DFT results

r2SCAN run on Ir3PtCoNi (Pm), superlattice period 1 + 1 finished: N(E) within ~0.4 eV of EF = 1.098 states/eV per atom, electron spin polarization in an energy window around EF = -21.54 %, largest local magnetic moment (spin contribution) = 2.138 μ_B
LDA run on MnNi5 (Amm2) finished: N(E) within ~0.4 eV of EF = 1.536 states/eV per atom, electron spin polarization in an energy window around EF = -18.75 %, largest local magnetic moment (spin contribution) = 2.805 μ_B
LDA run on MnRuAs2P2 (P2/m), 1 + 1 superlattice finished: N(E) within ~0.4 eV of EF = 0.395 states/eV per atom, electron spin polarization in an energy window around EF = -54.02 %, largest local magnetic moment (spin contribution) = 1.038 μ_B
HSE06 run on AlInSe2 (P4/mmm), superlattice period 1 + 1 finished: N(E) within ~0.4 eV of EF = 0.377 states/eV per atom